Simulation summary

compound; theory; remark; ΔE for moving the solute from its most stable bulk Ru site to the segregation site (negative = downhill) [eV]
Y diffusing along the (101̄2)[12̄10] STGB of hcp Ru; r²SCAN; this method missed its lab check; -1.51